Computed values

Calculations on B2 RuAl (Pm-3m) with revPBE+SOC yield a mean density of states in a window of roughly ±0.2 eV centred on E_F of 0.773 states/eV per atom and an average Fermi velocity of 5.555 10⁵ m/s.